## TaNiGe (space group P-62m), neutral Ge vacancy (next to 3 Ni and 6 Ta), 27-atom cell
r2SCAN results
density of states within about 0.4 eV of the Fermi level: 0.662 states/eV per atom